First-principles data

| Compound | Symmetry | System | Theory | Density of states N(E) averaged over approximately E$_{F}$ ± 0.2 eV [states/eV per atom] | Fermi-surface average of v$_{F}$ [10⁵ m/s] | Spin polarization near E$_{F}$ [%] | Largest on-site spin moment [μ_B] |
|---|---|---|---|---|---|---|---|
| rhombohedral RhO$_{2}$ (rhodium oxide) | R$\bar{3}$m, #166 | in the unit cell of CoO$_{2}$ | r²SCAN+D3(BJ) | 0.440 | 1.366 | -75.35 | 0.642 |